Crystal	Symmetry	System	Method	Computed band gap [eV]
MgAl2O4 (magnesium aluminate)	R3m	-	hybrid DFT (HSE06)	6.49
Ta8Nb3(001) surface	C2/m	film 10.9 angstroms in thickness	hybrid DFT (HSE06)	0.00